Compound & Symmetry & Functional & Elastic constant C$_{33}$ [GPa] & Elastic constant C$_{44}$ [GPa] & ν$_H$ & Longitudinal wave velocity of the polycrystalline aggregate [km/s] & Transverse sound velocity v$_t$ of the polycrystalline aggregate [km/s] & θ$_D$ from the mean sound velocity [K] \\
\hline
Sn2PbSi & P-4m2 & LDA & 76.62 & 33.94 & 0.264 & 3.646 & 2.065 & 219.8 \\